When LaLuGa2O6 [R32] is calculated with DFT (LDA), the directionally averaged hole effective mass (harmonic mean) is 1.701 m_0.

When Ba4O3 [No. 215] is calculated with DFT (r2SCAN), the directionally averaged hole effective mass (harmonic mean) is 0.507 m_0, the shear modulus (VRH average) is 9.88 GPa, the Hill-averaged Young's modulus is 27.06 GPa, the elastic stiffness c11 is 42.80 GPa, the elastic stiffness c12 is 30.33 GPa and the elastic stiffness c44 is 13.45 GPa.

We ran DFT-PBEsol on Cs3KRb2S6 [Imm2] and found that its directionally averaged hole effective mass (harmonic mean) is 2.579 m_0, its shear modulus (VRH average) is 4.50 GPa, its Hill-averaged Young's modulus is 12.23 GPa, its highest Gamma-point phonon wavenumber of the calculated cell is 483.4 cm-1, its excess enthalpy over a mechanical mixture of Imm2 CsRbS2 and Imm2 CsKS2 is -0.081 meV/atom and its Voigt-Reuss-Hill Poisson ratio ν_VRH is 0.359.

When a two-dimensional (2D) nanosheet of Pb2GeBr6 [No. 162] (2L) is calculated with rVV10, the directionally averaged hole effective mass (harmonic mean) is 2.638 m_0.

We ran PBEsol+U on BeCuAgCl4 [No. 82] and found that its directionally averaged hole effective mass (harmonic mean) is 1.251 m_0.

When Ag3AuIn4O8 [No. 166] is calculated with hybrid DFT (HSE06) (remark: doubtful), the directionally averaged hole effective mass (harmonic mean) is 1.046 m_0.

We ran hybrid DFT (HSE06) on MgHfN2 [P3m1] (remark: doubtful) and found that its directionally averaged hole effective mass (harmonic mean) is 0.504 m_0.

When YSI [Pmmn] is calculated with r2SCAN+D3(BJ) (remark: doubtful), the directionally averaged hole effective mass (harmonic mean) is 1.007 m_0.

We ran DFT (r2SCAN) on Cd4ZnSe3STe [No. 5] (remark: doubtful) and found that its directionally averaged hole effective mass (harmonic mean) is 0.278 m_0.

When K2LaO6At [Fm-3m] is calculated with DFT-PBEsol (remark: doubtful), the directionally averaged hole effective mass (harmonic mean) is 2.154 m_0.

We ran DFT (r2SCAN) on Cd4HgS3Se2 [No. 160] and found that its directionally averaged hole effective mass (harmonic mean) is 0.258 m_0.

We ran r2SCAN+D3(BJ) on Cd4HgSe5 [I-4m2] and found that its directionally averaged hole effective mass (harmonic mean) is 0.174 m_0.

We ran mTASK on Mg2Ge2PSb3 [No. 5] and found that its directionally averaged hole effective mass (harmonic mean) is 0.222 m_0.

We ran GLLB-SC on a two-dimensional (2D) nanosheet of LiZnCl3 [No. 36] (3L) and found that its directionally averaged hole effective mass (harmonic mean) is 4.687 m_0.

We ran r2SCAN+D3(BJ) on SiGeS2Se2 [P21] (remark: doubtful) and found that its directionally averaged hole effective mass (harmonic mean) is 2.194 m_0.

We ran r2SCAN+rVV10 on BaPbZr2O6 [No. 146] and found that its directionally averaged hole effective mass (harmonic mean) is 1.345 m_0.

When Sr4Ca4Si3Ge [I4mm] is calculated with optPBE-vdW, the directionally averaged hole effective mass (harmonic mean) is 0.337 m_0, the shear modulus (VRH average) is 19.83 GPa, the Hill-averaged Young's modulus is 49.62 GPa, the highest Gamma-point phonon wavenumber of the calculated cell is 247.9 cm-1, the excess enthalpy over a mechanical mixture of P4/nmm SrCaGe and P4/nmm SrCaSi is 0.123 meV/atom and the Voigt-Reuss-Hill Poisson ratio ν_VRH is 0.251.

When B3N2P [No. 119] is calculated with DFT-PBEsol (remark: doubtful), the directionally averaged hole effective mass (harmonic mean) is 0.272 m_0.

When LiNbOsSn [No. 216] is calculated with vdW-DF3-opt1, the directionally averaged hole effective mass (harmonic mean) is 0.492 m_0.

We ran HSE12 on InGeTe3 [No. 162] (remark: doubtful) and found that its directionally averaged hole effective mass (harmonic mean) is 0.294 m_0.

We ran DFT (r2SCAN) on Mg5Se4Te [No. 119] and found that its directionally averaged hole effective mass (harmonic mean) is 0.733 m_0.

When NaZnHgGaO4 [No. 82] is calculated with TASK, the directionally averaged hole effective mass (harmonic mean) is 0.838 m_0.

We ran DFT (r2SCAN) on Cs2CaCl2I2 [I4/mmm] and found that its directionally averaged hole effective mass (harmonic mean) is 1.309 m_0.

When TaWReS6 [No. 8] is calculated with DFT (LDA), the directionally averaged hole effective mass (harmonic mean) is 0.777 m_0.